Computed values

Task: estimate the r²SCAN+rVV10 result for non-polar orthorhombic (Pbcn) HfO2 with Ti on 37.5% of the cation sites (stress-free, one quasi-random Hf20Ti12O64 cell).
Answer: average effective coordination number of Ti 5.5, average length of bonds to Ti 1.958 Å, average effective coordination number of Hf 5.8, average length of bonds to Hf 2.068 Å, average effective coordination number of O 2.8 and average length of bonds to O 2.021 Å

Task: estimate the harmonic transition-state theory on rev-vdW-DF2 result for RuO₄(a) → RuO₃(a) + O(a) on the Ru(0001) surface with a preadsorbed hydrogen density of 11.8 atoms/nm² (simulation cell of 1.02 nm² in the surface plane) (remark: this method missed its lab check on clean surfaces' barriers; may be too fast, as any rise to the separated fragments isn't counted).
Answer: log10 of the reactive sticking probability at 300 °C, assuming no blocking by the layer 0.0

Task: estimate the r2SCAN result for a freestanding 0.74 nm (111) film of NiAl (space group Pm3̄m) (9 atomic layers thick, Al-terminated top and bottom, top side covered with 7.1 ordered O adatoms per nm², current in the [12̄1] direction at 300 K) (remark: not checked against measurements).
Answer: ballistic electrical conductance per unit transverse length 4.70 G₀/nm, ballistic conductance per unit cross-sectional area 0.490 ×10¹⁵ S/m², ballistic conductance per unit area relative to bulk 0.468, σ/σ_bulk (same constant τ) 0.405 and G_bal/G_bal,clean along the same crystal direction 0.518

Task: estimate the PBEsol at r²SCAN's lattice result for O on N's site next to a vacancy of N in β-Si3N4 (space group P63/m) (charge -1, Cs symmetry).
Answer: average distance between the defect O atom and 2 neighboring Si atoms 1.659 Å

Task: estimate the HSE06 result for Ca incorporated on the C sublattice (Ca_C) in zinc blende SiC (remark: a less sure level).
Answer: ZPL energy for electron capture by the +3 charge state 1.22 eV, relaxation energy E_rel (electron capture, initial charge +3) 0.15 eV, avg. phonon energy (e⁻ capture at q = +3) 85 meV, lower-bound estimate of the Huang–Rhys parameter S for electron trapping in charge state +3 1.8, classical ΔE_b for nonradiative electron capture at charge +3 1.92 eV and vertical emission energy for radiative electron capture by the +3 state 1.07 eV

Task: estimate the scalar-relativistic r²SCAN result for the carbon–sulfur neutral-atom pair in isolation (lowest-energy state found, separate α and β spatial orbitals).
Answer: ⟨S^2⟩ at 0.07 Å separation 6.00, ⟨S^2⟩ at 0.1 Å separation 6.00, ⟨S^2⟩ at 0.125 Å separation 2.01, ⟨S^2⟩ at 0.2 Å separation 2.00, ⟨S^2⟩ at 0.25 Å separation 2.00 and ⟨S^2⟩ at 0.3 Å separation 2.00

Q: What does PBEsol ΔSCF on r²SCAN+rVV10 geometries give for a C atom (bonded to 3 H and Al; one of 2 alike) of intact adsorbed AlHMe2 on pristine RuAl (110) facet (areal coverage of 1.00 per square nanometer) (remark: not checked against measurements; partly dissociated, with a bond stretched by over 18%; at best metastable, as a reacted form is lower)?
A: The core-level C 1s binding-energy shift (relative to C bonded to 3 H and Al in gaseous AlHMe2, after adding the adsorbate-free surface's work function) is -2.28 eV.

Task: estimate the transition-state theory on optB88-vdW//r²SCAN+rVV10 result for the reaction O-H* + Hf(MeCp)2Me(OMe) → O-Hf(MeCp)2(OMe)* + CH4 (Hf(MeCp)2Me(OMe) = methoxo(methyl)bis(methylcyclopentadienyl)hafnium) at a full inhibitor layer of butylphosphonic acid (bound by BuPO3H2 + OH* → PC4H10O3* + H2O; 3.4 per nm²) on amorphous SiO₂ surface with an OH density of 4.1 nm⁻² (10 Pa gas pressure, 1.45 nm² cell) (remark: not checked against measurements; from a constrained structure, not a true saddle; one patch of a glass that a learned potential made; the final products' energy is unknown; the slab has a lower form; with estimated vibrations).
Answer: common logarithm of the net per-site reaction rate in s⁻¹ at 150 °C, competition from other reactions ignored -44.1, common logarithm of the net per-site reaction rate in s⁻¹ at 250 °C, competition from other reactions ignored -36.4 and common logarithm of the net per-site reaction rate in s⁻¹ at 350 °C, competition from other reactions ignored -31.1

Q: What does HSE06 give for the N_O defect in a-In-Ga-Zn-O with a cation ratio of In:Ga:Zn = 3:1:2 (for E_F at the conduction band minimum and ½N₂ and ½O₂ reservoirs, at the oxygen site formerly bound to zinc at 1.93 and 1.94 Å and indium at 2.05 Å) (remark: a learned potential made the glass; not checked against measurements, and a related check on crystals missed; a single hole may be bound too weakly; one site in one model)?
A: The formation energy in charge state 0 is 4.61 eV.

Task: estimate the scalar-relativistic r²SCAN result for the lithium–rhenium neutral-atom pair in isolation (lowest electronic state found, relative to the separated-atom limit) (remark: not checked against measurements; lacks spin-orbit coupling, which matters here).
Answer: energy relative to the separated atoms at R = 0.7 Å 122.5 eV, energy relative to the separated atoms at R = 0.8 Å 74.70 eV, energy relative to the separated atoms at R = 0.9 Å 46.07 eV, energy relative to the separated atoms at R = 1 Å 28.69 eV, energy relative to the separated atoms at R = 1.1 Å 18.27 eV and energy relative to the separated atoms at R = 1.2 Å 11.96 eV

Q: What does optB88-vdW//r²SCAN+rVV10 give for the reaction O-H* + HfCpCl3 → O-HfCl3* + CpH (HfCpCl3 = trichloro(cyclopentadienyl)hafnium) on native copper oxide modeled as Cu₂O(100) with 5.6 bridging OH nm⁻² (lateral cell area: 1.43 nm²) (remark: r2SCAN+rVV10 missed its lab check on barriers)?
A: The ΔE‡ relative to the separated reactants is -0.30 eV.

Task: estimate the r²SCAN+rVV10//rev-vdW-DF2 result for the reaction SiH2Cl2* → SiH2Cl* + Cl* on W(110) (remark: not checked against measurements).
Answer: Δ_rE for separately adsorbed species -0.90 eV

Task: estimate the HSE06 result for near-interface N vacancy in Si₃N₄/Si(001) (3-coordinated site (all Si) in amorphous Si₃N₄, 3.2 Å away from interface 1) (remark: one site in one model; a metastable level; the defect moves or rebonds away from this site; this method missed its lab check).
Answer: thermodynamic charge-state transition energy (0/-1) from the top of the silicon valence band 0.45 eV, E_CBM(Si) − ε(0/-1) 0.68 eV, 0/-1 CTL referenced to the VBM of amorphous Si₃N₄ 1.89 eV and (0/-1) charge transition level below the CBM of amorphous Si₃N₄ 2.56 eV

Task: estimate the r2SCAN result for C-doped InAs (F-43m, 6.6×10²⁰ cm⁻³, 3.7% of As sites substituted) (host at its undoped r2SCAN+rVV10 lattice constants, with regularly spaced neutral dopants) (remark: not checked against measurements).
Answer: spin-orbit correction to the Fermi level's depth below the valence band maximum of the undoped host with rigid bands at the same hole density 0.097 eV

Experimentally, MoSi2 (I4/mmm) has a work function of 4.73 eV.
Task: estimate the r²SCAN+rVV10//rev-vdW-DF2 result for the (211) face of MoSi₂ (space group I4/mmm) (outer planes as cut: Si/Si/Mo/Si at depths of 0.0/0.5/0.9/1.4 Å, axes: 3.2 × 3.2 × 7.9 Å) (remark: not checked against measurements).
Answer: WF 5.15 eV

Q: What does optB88-vdW//rev-vdW-DF2 give for the reaction Co(tmeda)Cl2* + Al* → Co(tmeda)Cl* + AlCl* on Al/Co-terminated CoAl(110) (tmeda: tetramethylethylenediamine) (remark: this method puts whole depositions too far uphill)?
A: The Δ_rE for separately adsorbed species is -1.50 eV.

Q: What does r²SCAN + Boltzmann transport give for SrPd5 (space group P6/mmm) (remark: this method missed its lab check)?
A: The a-axis phonon-limited resistivity at 673 K is 50.8 μΩ cm, the phonon-limited electrical resistivity along c at 673 K is 40.2 μΩ cm and the directionally averaged electron-phonon resistivity at 673 K is 46.7 μΩ cm.

Task: estimate the rev-vdW-DF2//r²SCAN+rVV10 result for the reaction Zr(CH3)2* + F* + CH4(g) → Zr(CH3)3* + HF(g) at a top Zr atom (originally bonded to 6 F) on beta-ZrF₄ (1̄11) (lateral cell area of 1.80 nm²) (remark: not checked against measurements).
Answer: reaction energy of the ligand's uptake 2.68 eV

Task: estimate the r²SCAN on r²SCAN+rVV10 geometries result for a surface Cu atom (bonded to 9 Cu, and to Cl of the adsorbate; level with the adsorbate-free surface's top heavy atom; one of 6 alike) beside reacted SOCl2 (split into OS (on Cu) and 2 × Cl (on Cu)) on bare Cu(111) (coverage 1.14 per nm²) (remark: other products may be lower).
Answer: ground-state partial charge on Cu from Bader analysis 0.17 e, Cu Bader charge (core-hole state, incl. hole charge) 0.68 e and range of initial-state Cu 2p3/2 core-level shifts among like atoms (max − min) 0.12 eV

Task: estimate the LDA result for anatase TiO2 with 4 Si for Ti in 8 formula units (one quasi-random cell, stress-free, space group P2221, the ideal anatase cell's axes a ≤ b) (remark: the same calculation in PBEsol on the r2SCAN+rVV10 structure missed its lab check).
Answer: ε_∞ along a 5.00, b-axis optical permittivity 5.00 and ε_∞ (E ∥ c) 4.92

Q: What does PBEsol on rescaled r²SCAN geometries give for a freestanding 1.17 nm (112̄0) film of TaN (space group P6̄m2) (8-layer slab) (remark: not checked against measurements)?
A: The excess energy with respect to bulk at 0 K is 0.394 eV atom⁻¹ and the excess energy normalized by the nominal surface area at 0 K is 3.47 J m⁻².

Q: What does a collision-limit estimate on PBE0-D3(BJ) give for the gas-phase reaction Nb(vinyl)Cl4 → NbCl4 + vinyl (remark: not checked against measurements)?
A: The upper bound on log10(k∞/s⁻¹) at 200 °C is -2.3, the upper bound on log10(k∞/s⁻¹) at 300 °C is 1.3 and the upper bound on log10(k∞/s⁻¹) at 400 °C is 3.9.

Task: estimate the LC-ωPBE-D3(BJ)/SMD//B3LYP-D4 result for the aqueous-phase scission of the Si-O linkage by HF₂⁻ in the Si(OSiH₃)(CH₃)₂-OSiH₃ cluster representing an organosilicate low-κ dielectric (1 M etchant, 3 more waters treated explicitly, associative channel) (remark: this method missed its lab check).
Answer: G(reactant complex) − G(separated reactants) at 25 °C 34.6 kJ mol⁻¹, first transition-state free energy referenced to the reactants at infinite separation (silicon–fluorine bond formation, 25 °C) 88.0 kJ mol⁻¹, free energy of the adduct intermediate relative to the isolated reactants at 25 °C 64.6 kJ mol⁻¹, ΔG_TS2 (Si-O breaking + H transfer, T = 25 °C, relative to the free reactants) 77.4 kJ mol⁻¹ and ΔG(separated reactants → product complex) at 25 °C 36.3 kJ mol⁻¹

Q: What does r2SCAN give for an O vacancy (V_O) in wurtzite ZnO (charge state 0) (remark: the vacancy's electrons may be shared out unevenly)?
A: The 4-atom average of the Zn net atomic charge (Bader) at 1.7 Å from the defect center is 0.96 e, the 6-atom average of the O net atomic charge (Bader) at 3.1 Å from the defect center is -1.27 e, the 6-atom average of the O net atomic charge (Bader) at 3.2 Å from the defect center is -1.27 e, the Bader atomic charge at a single Zn site (distance to defect centre: 3.3 Å) is 1.26 e and the 2-atom average of the O net atomic charge (Bader) at 5.2 Å from the defect center is -1.27 e.